Calculated properties

| Formula | Space group | Case | Theory | Result |
|---|---|---|---|---|
| Li8O7B2 | #2 | - | DFT (r2SCAN) | formation energy from the elements -2.3 eV per atom |
| UPa3N6 | #146 | - | DFT-PBE | maximum local moment m_max 1.37 μB; saturation magnetization 0.23 T; spin polarization ratio at the Fermi energy (absolute value) 93 %; magnetic energy difference ΔE = E_other − EFM (lowest-energy other order) 30 meV per magnetic atom |
| Fe3Ni3O8 | #166 | transition: Curie | r2SCAN linear response | θCW (linear response) -1005 K; spin-wave bandwidth (linear response) 202 meV |
| Co2Rb3O5 | #8 | - | r2SCAN+U | density 3.41 g/cc; energy relative to competing phases 51 meV/atom |